Calculated properties

## iron [#229], brittle cleavage on a (110) plane containing an interstitial hydrogen layer, 4.55 H atoms/nm² (1 per 4 primitive surface cells), charge-neutral supercell, cleaved between atomic layers 1.97 Å apart
r2SCAN on rescaled PBEsol geometries results
remark: not checked against measurements
change in unrelaxed cleavage energy per H atom with respect to the pristine crystal: -0.61 eV
maximum traction under rigid separation (estimated at the PBEsol peak-traction opening): 33.0 GPa
relative change in cohesive strength vs. the pure crystal (estimated at the separation where the PBEsol traction peaks): -0.3 %